Computed values

* intermetallic Mg3AlSc2Cd2 (Immm, no. 71): LDA (remark: doubtful: it includes the strain energy of another functional's geometry) E_mix (ref. Mg2ScCd and Al2ScCd, both I4/mmm) -30.91 meV atom⁻¹